According to r2SCAN+rVV10, the Pt3Ge2(100)/ThSe2(001) interface has a shortest interatomic distance across the interface of 2.50 Å and an interface dipole Δ of 0.65 eV.